[DFT-PBEsol] Rb2KAs (P63/mmc), (11-20) surface, 14.6 Å film: work function = 2.45 eV
[DFT-HSE06] Y₃Ca₅S₈ (R3̄m, #166): density of states within about 0.4 eV of the Fermi level = 0.232 states/eV per atom